Simulation summary

Compound & Symmetry & System & Method & Remark & Result \\
\hline
reaction of water with SiF3–CH2SiH3 (model compound for SiC or SiCO) that cleaves the Si–C linkage in aqueous solution & - & 3 further explicit waters, in pure water, associative path & ωB97M-V/SMD//B3LYP-D4 & this method missed its lab check & Gibbs energy of activation at 25 °C taken as the largest increase from the reactants or any preceding minimum 150.2 kJ/mol; log₁₀(k_TST/s⁻¹) per bond (pure H₂O, 25 °C) -13.5 \\
intermetallic La2Sn5 & Cmmm, #65 & r2SCAN structure, axes a < c < b & LAK & - & mean Fermi velocity vF 6.76 ×10⁵ m/s \\
gaseous MoMe & - & name: methylmolybdenum & ωB97M-V//ωB97X-D3(BJ) & - & contribution of molybdenum 5s atomic orbitals to the molecular orbital holding the excess electron in the relaxed anion 82 %; contribution of molybdenum 4d atomic orbitals to the molecular orbital holding the excess electron in the relaxed anion 5 %; proportion of the added electron's orbital lying outside the occupied shells of the free atoms at the optimized anion geometry 12 %; root-mean-square (RMS) radius of the orbital occupied by the extra electron in the geometry-optimized anion 3.0 angstrom \\
clean (001) surface of C54-type TiSi2 & - & reaction aniline → C6H6N* + H* (by C-H scission), 1.57 nm² cell, gas at 10 Pa & transition-state theory on r²SCAN+rVV10 & this method missed its lab check on sticking probabilities; includes a rearrangement of the surface; the slab has a lower form; with estimated vibrations & log10 A (s⁻¹), reaction from the adsorbed state, 250 °C 12.6; base-10 logarithm of the unimolecular rate constant from the adsorbed state in s⁻¹ at 250 °C 1.0 \\
reaction CN* → C* + N* on Si-terminated CoSi2(111) precovered with 16.1 Si per nm² & - & 1.12 nm² cell & RPBE//rev-vdW-DF2 & the saddle has no imaginary mode on a rigid slab; the surface itself rearranges & activation barrier relative to the adsorbed reactant 2.48 eV; ΔEa,app (covered − clean), with gas-phase reference states -0.10 eV \\
NH2/NH-terminated amorphous Si3N4 (4.3 NH2/nm², 4.3 NH/nm²) & - & HfCl4 adsorbed on a full inhibitor layer of 1,2-ethanedithiol (bound by ethanedithiol + NH2* → C2H5S2* + NH3; 3.4 per nm²), less one molecule per cell,, 1.16 nm² cell & rev-vdW-DF2//r²SCAN+rVV10 & not checked against measurements; one patch of a glass that a learned potential made; the reference layer relaxed to a lower form; the slab has a lower form & ΔE_ads for the molecularly adsorbed state (negative = stable) -1.03 eV \\
wurtzite ZnO & P63mc & Rh on Zn's site, net spin 2 μB at charge +1 and 3 μB at charge 0 & HSE06 + one-dimensional multiphonon theory & a lower electronic state was found; one vibration describes it poorly; other routes probably dominate; such values missed their lab check badly, and real capture can be far faster & direct MPE electron capture cross section at 300 K (initial charge +1) 7e-18 cm²; direct MPE electron capture cross section at 150 K (initial charge +1) 2.3e-20 cm²; direct MPE electron capture cross section at 450 K (initial charge +1) 6e-17 cm²; Cn (300 K, direct multiphonon capture, defect charge q = +1 before capture) 1.6e-10 cm³/s; local Arrhenius activation energy of the electron-capture cross-section σn at about 300 K, trap charge +1 before capture 0.17 eV \\
TaC (tantalum carbide) & Fm-3m, #225 & Co diffusion via vacancies, on Ta's site, paired with a vacancy of Ta & r2SCAN meta-GGA & - & Bader charge of Co in the lowest-energy configuration 0.82 e; m_Co, lowest-energy state 1.83 Bohr magnetons; ΔV_rel (ground state) -4.1 Å^3; shortest Co–C interatomic distance in the most stable configuration 2.17 angstrom \\
Mg-doped wurtzite ZnO with Mg on 25% of cation sites, confined to alternate (0001) planes & - & stress-free, Zn36Mg12O48 cell, single domain & r²SCAN+rVV10 & not checked against measurements & piezoelectric tensor element e33 1.41 C/m2; piezoelectric tensor element e31 -0.65 C/m2; piezoelectric tensor element e15 -0.50 C/m2; effective e31 of a clamped film -1.42 C/m2 \\
zero-bias junction of w-Al0.67Sc0.33N(0001) with Ti-terminated TiN(111) on both sides & - & 8 cation planes thick, ordered alloy with zigzag chains of the rarer cation, rock-salt TiN strained to fit the film, abrupt single-domain model, with 2/3 N added for each outermost cation at its top interface, polarized toward the top interface & RPBE on r²SCAN+rVV10 geometries & not checked against measurements; the electrode is strained by up to 5.6% & electron barrier shift ΔΦe at the upper interface (nonstoichiometric minus stoichiometric) -0.05 eV \\
A-type La2O3 & - & Fe_La center, in its lowest form at each charge & DD-r²SCAN & not checked against measurements & trace of the relaxation volume tensor for q = +1, EF at the VBM -2.4 Å^3; ΔV_rel (q = +1, EF = EC) -1.9 Å^3 \\
o-Zr3N4 & - & - & r²SCAN+rVV10//rev-vdW-DF2 & not checked against measurements & formation energy -1.9 eV/atom \\
gas-phase reaction SbI3 + H2O → SbI2(OH) + HI & - & - & ωB97M-V//PBE0-D3(BJ) & not checked against measurements & ΔrH(298 K) 60.7 kJ/mol; Gibbs free energy of reaction at 298 K and 1 bar 57 kJ/mol; Gibbs free energy of reaction at 500 K and 1 bar 53 kJ/mol; Gibbs free energy of reaction at 700 K and 1 bar 49 kJ/mol \\
second transition state in the aqueous oxidation of the Si-H bond of Si(SiH3)(CH3)(OH)-H (a cluster model of silicon with carbon) by peracetic acid & - & 3 further explicit waters, etchant at 1 mol/L, multistep oxidation; at this point: H-O forms, Si-H breaks and O-O breaks & B3LYP-D4/C-PCM & - & Si-H bond distance (bond to the leaving group) 1.566 angstrom; modulus of the imaginary frequency ωi 511 1/cm \\
CuI + Si2H6 → Cu(SiH3) + SiH3I (silylation, gas phase) & - & - & PBE0-D3(BJ)//ωB97X-D3(BJ) & not checked against measurements & reaction enthalpy ΔHr (298 K) 28.6 kJ/mol \\
baddeleyite (ZrO2) & - & Re_Zr center, net spin 3 μB at charge 0 and 2 μB at charge -1 & DD-r²SCAN & the host also self-traps holes; such values missed their lab check & FWHM at 0 K of the luminescence from hole capture by a centre of charge -1 0.55 eV \\